{"compound": "rock-salt magnesium monoxide", "system": "vacancy-assisted diffusion of substitutional Cd on Mg sites, q=-2", "method": "HSE06", "remark": "this method missed its lab check", "migration energy barrier for 3D percolation [eV]": 2.02}